Calculated properties

When the ligand transfer F* + SOCl2 → Cl* + SOFCl, which hands Cl to a top Sc atom (originally bonded to 5 F) on fivefold-coordinated site on ScF3(100) (in-plane supercell area: 1.62 nm2) is calculated with r2SCAN+rVV10 (remark: this method missed its lab check on barriers; a lower path may exist), the intrinsic barrier from the adsorbed state is 0.82 eV, the relative energy of the transition state, with the separated reactants as zero is -0.35 eV, the E_a,rev (from the adsorbed products) is 0.45 eV and the overall energy barrier, desorption included (largest energy rise from any state to any later state) is 1.16 eV. When the reaction N-AlMe(OiPr)* + N2H4 → N-Al(OiPr)(NHNH2)* + CH4 (co-reactant's ligand exchange; following N-H* + AlMe2(OiPr) → N-AlMe(OiPr)* + CH4; the grafted Al is bonded to one N and two NH2 of the surface) on β-Si3N4(0001) slab with 6.0 NH2 and 6.0 NH surface sites per nm² (computational cell spanning 1.50 nm^2) is calculated with HSE06-D3(BJ)//r2SCAN+rVV10 (remark: r2SCAN+rVV10 missed its lab check on barriers; a lower path may exist), the activation energy, taken as the largest minimum-to-saddle rise is 1.30 eV, the energy of the activated complex with the isolated reactants taken as zero is 0.76 eV and the E_a,rev from an intermediate is 2.01 eV.